Simulation summary

Q: What does r²SCAN+rVV10//rev-vdW-DF2 give for a PhEt overlayer on Ru(10-15) (1.35 nm² cell, PhEt: ethylbenzene) (remark: not checked against measurements)?
A: The mean adsorption energy per adsorbate (negative if bound) (0.7 per nm²) is -3.06 eV, the mean adsorption energy per adsorbate (negative if bound) (1.5 per nm²) is -2.99 eV, the mean adsorption energy per adsorbate (negative if bound) (2.2 per nm²) is -2.67 eV and the mean adsorption energy per adsorbate (negative if bound) (3.0 per nm²) is -2.42 eV.